| crystal | symmetry | system | theory | calculated band gap Eg [eV] |
|---|---|---|---|---|
| tetragonal Bi2 Na2 O2 S1 Se1 | P4mm, #99 | +1.5% strain along [001], no Poisson relaxation | hybrid DFT (HSE06) | 1.59 |